Ag-In compound Ag5In (P-6m2, No. 187) by PET-MAD-S 1.6 (machine-learned potential) (remark: without LO-TO splitting) → top zone-centre optical mode 161 cm-1